Calculated properties

When the reaction HF(g) → F(surface) + 1/2 H2(g) on F-covered InP(110) at a coverage of 8.2 F atoms/nm², starting from the clean surface (1.47 nm² slab cell) is calculated with RPBE//r2SCAN+rVV10 (remark: r2SCAN+rVV10 missed its lab check on metals; a rebuilt layer, which a real surface needn't reach), the mean differential reaction energy over the range from zero to this coverage is -0.38 eV. When the reaction H(g) → H(surface) on initially clean Al(110) after adsorption of 13.3 H atoms per nm² (0.90 nm² slab cell) is calculated with rev-vdW-DF2//r2SCAN+rVV10 (remark: r2SCAN+rVV10 missed its lab check; a rebuilt layer, which a real surface needn't reach), the mean differential reaction energy over the range from zero to this coverage is -2.42 eV. We ran r2SCAN+rVV10 on the reaction O(surface) + Cl2(g) → 2 Cl(surface) + 1/2 O2(g) on initially bare wurtzite ZnO(10-10), after replacing 6.0 O per nm² by 2 Cl each (1.34 nm² cell) (remark: not checked against measurements) and found that its mean differential reaction energy over the range from zero to this coverage is -1.78 eV. We ran r2SCAN+rVV10 on the reaction Br(g) → Br(surface) on initially clean Ir(111) after adsorption of 5.2 Br atoms per nm² (0.76 nm² slab cell) (remark: this method missed its lab check) and found that its mean differential reaction energy over the range from zero to this coverage is -3.16 eV. We ran RPBE//r2SCAN+rVV10 on the reaction O(surface) + Cl2(g) → 2 Cl(surface) + 1/2 O2(g) on initially bare monoclinic ZrO2 (-111) surface after exchanging 1.5 O nm⁻² for 2 Cl apiece (1.33 nm² slab cell) (remark: not checked against measurements) and found that its mean differential reaction energy over the range from zero to this coverage is -0.71 eV. When the reaction H2O(g) → O(surface) + H2(g) on initially clean Cu(110) after adsorption of 16.7 O atoms per nm² (0.72 nm² slab cell) is calculated with RPBE//r2SCAN+rVV10 (remark: r2SCAN+rVV10 missed its lab check; a rebuilt layer, which a real surface needn't reach; r2SCAN+rVV10's magnetism here may be an artefact), the mean differential reaction energy over the range from zero to this coverage is 1.36 eV. When the reaction 1/2 H2(g) → H(surface) on 4H-SiC(0001), with one H on each top Si atom, after adsorbing 8.1 H per nm² (0.98 nm² slab cell) is calculated with r2SCAN+rVV10 (remark: this method missed its lab check on metals; a rebuilt layer, which a real surface needn't reach; on the hexagonally stacked one of this polytype's two terraces), the mean differential reaction energy over the range from zero to this coverage is 0.16 eV and the average reaction energy from 6.1 per nm² to this coverage is 0.04 eV. When the reaction HCl(g) → HCl(surface, split or whole) on aminated m-HfO2(001) (3.8 μ-NH2/nm², 3.8 μ-OH/nm²) + 1.9 adsorbed HCl/nm² (1.05 nm² slab cell) is calculated with RPBE//r2SCAN+rVV10 (remark: not checked against measurements; a rebuilt layer, which a real surface needn't reach; the starting surface has a lower form), the mean differential reaction energy over the range from zero to this coverage is -1.59 eV and the average reaction energy from 0.9 per nm² to this coverage is -1.36 eV.